DFT results

* Ba2H3Cl (P-3m1): SevenNet-0 (machine-learned potential) Hill shear modulus 19.45 GPa, isotropic Young's modulus in the Voigt–Reuss–Hill (VRH) scheme 50.70 GPa, C11 65.28 GPa, C12 32.34 GPa, C13 27.92 GPa, C33 81.19 GPa
* cubic TiAuGa intermetallic (No. 216): LDA Hill shear modulus 52.77 GPa, isotropic Young's modulus in the Voigt–Reuss–Hill (VRH) scheme 141.2 GPa, C11 188.0 GPa, C12 123.8 GPa, C44 73.64 GPa
* B4P2AsSb (P3m1): GFN1-xTB (tight binding) Hill shear modulus 117.3 GPa, isotropic Young's modulus in the Voigt–Reuss–Hill (VRH) scheme 279.8 GPa, C11 328.1 GPa, C12 73.06 GPa, C13 45.41 GPa, C33 379.5 GPa
* BaCaOS (P63mc): PBEsol Hill shear modulus 18.91 GPa, isotropic Young's modulus in the Voigt–Reuss–Hill (VRH) scheme 50.66 GPa, C11 77.27 GPa, C12 41.14 GPa, C13 43.26 GPa
* monoclinic Hg₄At₃Br₅ (No. 8): PET-MAD-S 1.6+D3(BJ) (machine-learned potential) Hill shear modulus 5.26 GPa, isotropic Young's modulus in the Voigt–Reuss–Hill (VRH) scheme 13.50 GPa, largest normal-mode wavenumber at the simulation cell's Brillouin-zone center 229.8 1/cm, enthalpy of mixing ΔH_mix from the Cmc21 end members HgAt₂ and HgBr₂ 15.85 meV atom⁻¹, ν_VRH 0.284
* hexagonal cadmium copper silicide (CdCu₆Si) (No. 187): PET-MAD-S 1.6 (machine-learned potential) Hill shear modulus 48.10 GPa, isotropic Young's modulus in the Voigt–Reuss–Hill (VRH) scheme 128.3 GPa, C11 186.3 GPa, C12 99.46 GPa, C13 91.15 GPa, C33 226.7 GPa
* Ca2ScN3 (Immm): MACE-MPA-0 (machine-learned potential) Hill shear modulus 43.83 GPa, isotropic Young's modulus in the Voigt–Reuss–Hill (VRH) scheme 115.5 GPa, ν_VRH 0.317, longitudinal acoustic velocity (polycrystalline average) 7.030 km s⁻¹, polycrystalline transverse sound velocity 3.639 km s⁻¹, Debye temperature from elastic wave velocities 503.5 K
* Ca6STeSe4 (C2/m): PET-MAD-S 1.6 (machine-learned potential) Hill shear modulus 33.80 GPa, isotropic Young's modulus in the Voigt–Reuss–Hill (VRH) scheme 82.64 GPa, ν_VRH 0.222, longitudinal acoustic velocity (polycrystalline average) 5.052 km s⁻¹, polycrystalline transverse sound velocity 3.018 km s⁻¹, Debye temperature from elastic wave velocities 332.7 K
* rhombohedral barium lanthanum tin oxide (BaLa₂SnO₆) (No. 146): PBEsol Hill shear modulus 34.34 GPa, isotropic Young's modulus in the Voigt–Reuss–Hill (VRH) scheme 92.50 GPa, C11 190.6 GPa, C12 114.2 GPa, C13 70.60 GPa
* Mg2Cd2ZnTe5 (R3m): PET-OMat-S (machine-learned potential) Hill shear modulus 13.02 GPa, isotropic Young's modulus in the Voigt–Reuss–Hill (VRH) scheme 34.79 GPa, C11 55.63 GPa, C12 26.65 GPa, C13 22.77 GPa, C33 62.46 GPa
* YZrCu2 (Fm-3m): SevenNet-l3i5 (machine-learned potential) Hill shear modulus 25.61 GPa, isotropic Young's modulus in the Voigt–Reuss–Hill (VRH) scheme 69.97 GPa, C11 112.1 GPa, C12 74.75 GPa, C44 31.63 GPa, ν_VRH 0.366
* orthorhombic CaSnSSe (No. 25): PBEsol Hill shear modulus 28.19 GPa, isotropic Young's modulus in the Voigt–Reuss–Hill (VRH) scheme 71.19 GPa, ν_VRH 0.263, longitudinal acoustic velocity (polycrystalline average) 4.382 km s⁻¹, polycrystalline transverse sound velocity 2.486 km s⁻¹, Debye temperature from elastic wave velocities 283.1 K
* cubic HfNi₄Au intermetallic (No. 216): MACE-MPA-0 (machine-learned potential) Hill shear modulus 86.26 GPa, isotropic Young's modulus in the Voigt–Reuss–Hill (VRH) scheme 226.2 GPa, C11 301.4 GPa, C12 149.1 GPa, C44 93.73 GPa, ν_VRH 0.311
* rhombohedral Ga₅P₂As₂Sb (No. 160): GFN1-xTB (tight binding) Hill shear modulus 22.70 GPa, isotropic Young's modulus in the Voigt–Reuss–Hill (VRH) scheme 60.56 GPa, C11 91.21 GPa, C12 54.75 GPa, C13 33.91 GPa, C33 118.5 GPa
* Ta10CoCu (C2/m): MACE-MPA-0 (machine-learned potential) Hill shear modulus 50.24 GPa, isotropic Young's modulus in the Voigt–Reuss–Hill (VRH) scheme 138.7 GPa, largest normal-mode wavenumber at the simulation cell's Brillouin-zone center 160.3 1/cm, enthalpy of mixing ΔH_mix from the Cmmm end members Ta₅Cu and Ta₅Co 0.468 meV atom⁻¹, ν_VRH 0.381, longitudinal acoustic velocity (polycrystalline average) 4.076 km s⁻¹
* tetragonal BaAgGa₃ intermetallic (No. 107): PET-OMAD-S (machine-learned potential) Hill shear modulus 26.82 GPa, isotropic Young's modulus in the Voigt–Reuss–Hill (VRH) scheme 68.97 GPa, C11 89.89 GPa, C12 26.97 GPa, C13 40.98 GPa, C33 86.44 GPa